Compound  Symmetry  Method  Remark  Result  measured
ordered Zr1.5Ti0.5As  Pmn21, no. 31  r2SCAN meta-GGA  the magnetic order is undecided  highest magnetic moment on any atom 0.61 μB; saturation magnetization 0.00 T; Fermi-level spin polarization magnitude 0.0 %; ferromagnetic stabilization energy relative to the lowest competing magnetic order -1.8 meV per magnetic atom  -
Ba2CuPdO4  P21/m, no. 11  r2SCAN meta-GGA  -  highest magnetic moment on any atom 0.48 μB; saturation magnetization 0.00 T; ferromagnetic stabilization energy relative to the lowest competing magnetic order -73 meV per magnetic atom  -
NaMoO2  R-3m, no. 166  r2SCAN+rVV10  -  highest magnetic moment on any atom 0.71 μB; saturation magnetization 0.00 T; Fermi-level spin polarization magnitude 0.0 %; ferromagnetic stabilization energy relative to the lowest competing magnetic order -18 meV per magnetic atom  -
Mn4O5(OH)3  Pm, no. 6  r2SCAN+U  -  highest magnetic moment on any atom 3.35 μB; saturation magnetization 0.58 T; ferromagnetic stabilization energy relative to the lowest competing magnetic order -7 meV per magnetic atom  -
CuIn2TiO6  P21/c  r2SCAN+U  -  highest magnetic moment on any atom 0.59 μB; saturation magnetization 0.00 T; ferromagnetic stabilization energy relative to the lowest competing magnetic order -93 meV per magnetic atom  -
Gd2FeSc2Cl4  Cc, no. 9  r2SCAN meta-GGA  the magnetic order is undecided  highest magnetic moment on any atom 7.22 μB; saturation magnetization 0.00 T  -
Cs4Co4O9  P1, no. 1  r2SCAN+U  -  highest magnetic moment on any atom 2.85 μB; saturation magnetization 0.00 T; ferromagnetic stabilization energy relative to the lowest competing magnetic order -340.5 meV per magnetic atom  -
FeRhIr  I4mm, no. 107  r2SCAN meta-GGA  -  highest magnetic moment on any atom 3.08 μB; saturation magnetization 0.00 T; Fermi-level spin polarization magnitude 0.0 %; ferromagnetic stabilization energy relative to the lowest competing magnetic order -126.3 meV per magnetic atom  -
TmNiO3 (thulium nickelate)  P21/c, no. 14  r2SCAN+U  4f moments left out  highest magnetic moment on any atom 1.48 μB; saturation magnetization 0.23 T; ferromagnetic stabilization energy relative to the lowest competing magnetic order 26 meV per magnetic atom  -
CsMoP2Se7  C2  r2SCAN meta-GGA  -  highest magnetic moment on any atom 2.02 μB; saturation magnetization 0.00 T; ferromagnetic stabilization energy relative to the lowest competing magnetic order -28 meV per magnetic atom  -
MnBrCl  Pmn21, no. 31  r2SCAN+U+rVV10  -  highest magnetic moment on any atom 4.48 μB; saturation magnetization 0.00 T; ferromagnetic stabilization energy relative to the lowest competing magnetic order -29 meV per magnetic atom  -
GdMoC2  P63/mmc, no. 194  DFT-LDA  -  highest magnetic moment on any atom 6.86 μB; saturation magnetization 0.00 T; Fermi-level spin polarization magnitude 0.0 %; ferromagnetic stabilization energy relative to the lowest competing magnetic order -4 meV per magnetic atom  -
MnOCl2  Immm, no. 71  r2SCAN+U+rVV10  -  highest magnetic moment on any atom 2.35 μB; saturation magnetization 0.00 T; ferromagnetic stabilization energy relative to the lowest competing magnetic order -95 meV per magnetic atom  -
AgMnF4  P-1, no. 2  r2SCAN+U  -  highest magnetic moment on any atom 3.31 μB; saturation magnetization 0.00 T; ferromagnetic stabilization energy relative to the lowest competing magnetic order -1 meV per magnetic atom  -
V3Be  Pm-3n, no. 223  r2SCAN meta-GGA  -  highest magnetic moment on any atom 1.00 μB; saturation magnetization 0.00 T; Fermi-level spin polarization magnitude 0.0 %; ferromagnetic stabilization energy relative to the lowest competing magnetic order -29 meV per magnetic atom  -
PbFCl-type GdOBr  P4/nmm  DFT (PBE)  -  highest magnetic moment on any atom 6.78 μB; saturation magnetization 0.00 T; ferromagnetic stabilization energy relative to the lowest competing magnetic order -7 meV per magnetic atom  -
MnOF  I-42d, no. 122  r2SCAN+U  -  highest magnetic moment on any atom 3.40 μB; saturation magnetization 1.44 T; ferromagnetic stabilization energy relative to the lowest competing magnetic order 7 meV per magnetic atom  -
W2MnRuP4  Pc  r2SCAN meta-GGA  -  highest magnetic moment on any atom 2.93 μB; saturation magnetization 0.00 T; Fermi-level spin polarization magnitude 0.0 %; ferromagnetic stabilization energy relative to the lowest competing magnetic order -93 meV per magnetic atom  -
NaNiF4  P21/c  r2SCAN+rVV10  the magnetic order is undecided  highest magnetic moment on any atom 0.89 μB; saturation magnetization 0.17 T; ferromagnetic stabilization energy relative to the lowest competing magnetic order 0.0 meV per magnetic atom  -
MoSbCl8  P2, no. 3  r2SCAN+U+rVV10  -  highest magnetic moment on any atom 1.88 μB; saturation magnetization 0.00 T; ferromagnetic stabilization energy relative to the lowest competing magnetic order -19 meV per magnetic atom  -
NiFeF6  P21/c  r2SCAN+U  -  highest magnetic moment on any atom 4.06 μB; saturation magnetization 0.00 T; ferromagnetic stabilization energy relative to the lowest competing magnetic order -14 meV per magnetic atom  -
Mn2SiB2  P63/mmc  r2SCAN meta-GGA  -  highest magnetic moment on any atom 1.70 μB; saturation magnetization 0.00 T; Fermi-level spin polarization magnitude 0.0 %; ferromagnetic stabilization energy relative to the lowest competing magnetic order -77 meV per magnetic atom  -
VWO4  I41md  r2SCAN+U  -  highest magnetic moment on any atom 1.60 μB; saturation magnetization 0.53 T; Fermi-level spin polarization magnitude 100 %; ferromagnetic stabilization energy relative to the lowest competing magnetic order 36.3 meV per magnetic atom  -
NaCeMo2O8 (sodium cerium molybdate)  I-4, no. 82  r2SCAN meta-GGA  -  highest magnetic moment on any atom 0.94 μB; saturation magnetization 0.07 T; ferromagnetic stabilization energy relative to the lowest competing magnetic order 0.0 meV per magnetic atom  -
Ni2O3  Pbcn  r2SCAN+U  -  highest magnetic moment on any atom 1.17 μB; saturation magnetization 0.53 T; Fermi-level spin polarization magnitude 100 %; ferromagnetic stabilization energy relative to the lowest competing magnetic order 38.5 meV per magnetic atom  -
NaFe2AsN  Cmcm, no. 63  r2SCAN meta-GGA  -  highest magnetic moment on any atom 2.44 μB; saturation magnetization 0.00 T; Fermi-level spin polarization magnitude 0.0 %; ferromagnetic stabilization energy relative to the lowest competing magnetic order -386 meV per magnetic atom  -
Fe2O3 (ferric oxide)  P-31c, no. 163  HSE06 hybrid DFT  -  highest magnetic moment on any atom 4.03 μB; saturation magnetization 0.00 T; ferromagnetic stabilization energy relative to the lowest competing magnetic order -247 meV per magnetic atom  Fe2O3 (α, corundum, R-3c): ordered moment = 5 μB (for Fe); Fe2O3 (γ (maghemite)): saturation magnetisation = 0.52 T (saturation)
HfCuAl  Imma, no. 74  r2SCAN meta-GGA  -  highest magnetic moment on any atom 0.49 μB; saturation magnetization 0.23 T; Fermi-level spin polarization magnitude 8 %; ferromagnetic stabilization energy relative to the lowest competing magnetic order 11 meV per magnetic atom  -
Mn3Pt5Zn2  P4/m  r2SCAN meta-GGA  -  highest magnetic moment on any atom 4.03 μB; saturation magnetization 0.00 T; Fermi-level spin polarization magnitude 0.0 %; ferromagnetic stabilization energy relative to the lowest competing magnetic order -142 meV per magnetic atom  -
Ir3Si  P4/mmm, no. 123  r2SCAN meta-GGA  -  highest magnetic moment on any atom 0.67 μB; saturation magnetization 0.25 T; Fermi-level spin polarization magnitude 19 %; ferromagnetic stabilization energy relative to the lowest competing magnetic order 12 meV per magnetic atom  -
MnTiO4  I41md, no. 109  r2SCAN+U  -  highest magnetic moment on any atom 2.57 μB; saturation magnetization 0.00 T; ferromagnetic stabilization energy relative to the lowest competing magnetic order -3 meV per magnetic atom  -
Mn3GeN  Pm-3m  r2SCAN meta-GGA  -  highest magnetic moment on any atom 3.23 μB; saturation magnetization 0.66 T; Fermi-level spin polarization magnitude 18 %; ferromagnetic stabilization energy relative to the lowest competing magnetic order -192.4 meV per magnetic atom  Mn3GeN (T4 tetragonal, I4/mcm): saturation moment per atom = 0.158 μB (approximate, extrapolated to 0 K and infinite field)